First-principles data

An O atom (bonded to 2 In and 1 Zn; to 2 In and 2 Zn without the defect; 3.67 Å from the defect) at an O vacancy (charge 0; the missing O was bonded to 2 In and 1 Zn; nearest metals In at 1.8 Å, Zn at 2.1 Å, In at 2.5 Å, Ga at 3.1 Å and Ga at 3.6 Å) in InGaZnO4 (amorphous, low density, 5.24 g/cm³) was studied in HSE06 on r2SCAN geometries (remark: such values missed their lab check; a learned potential made the glass), where its oxygen-17 quadrupolar coupling C_Q equals 4.29 MHz.